DFT results

ZnCr2O4 in I41/amd, tetragonal, neutral zinc monovacancy, 28-atom host supercell, chemical potentials taken from the elemental phases / r2SCAN meta-GGA (remark: doubtful) / formation enthalpy 4.37 eV
Sr2ZnN2 in I4/mmm, tetragonal, scandium on the strontium site, 1/10 substitution / mBJ (remark: doubtful) / total spin moment per cell 0.001 μ_B / largest atomic spin magnetic moment 0.001 μ_B
Zr2Sn2S3Se5 in P1, triclinic, neutral zirconium monovacancy (next to 2 S and 4 Se), 24-atom host supercell, chemical potentials taken from the elemental phases / PET-MAD-S 1.6+D3(BJ) (machine-learned potential) / formation enthalpy 7.39 eV
famatinite-type Cu3SbSe4, (100) surface plane, 14.3 Å thick film / r2SCAN meta-GGA / workfunction 5.20 eV
Bi2BrCl2I3, nanosheet / HSE06@PBE / theoretical energy gap 3.52 eV
CoNiAl2 in P4/mmm, tetragonal, platinum on the cobalt site, with 25% platinum / DFT (PBE) / electronic density of states near the Fermi level (within about 0.4 eV) 0.482 states/eV per atom / spin polarization P close to the Fermi level 1.89 % / total spin moment per cell 1.833 μ_B / largest atomic spin magnetic moment 0.610 μ_B
Ca2AuN in P21/m, monoclinic, carbon on the nitrogen site, 1/8 substitution / PBEsol+D3 (remark: doubtful: the moment doesn't fit the electron count, so bands are partly filled on this k-mesh) / total spin moment per cell 0.771 μ_B / largest atomic spin magnetic moment 0.388 μ_B
BeGeAs2 in R3m, rhombohedral, (11-20) surface plane, 5.7 Å thick film / DFT (PBEsol) / workfunction 5.34 eV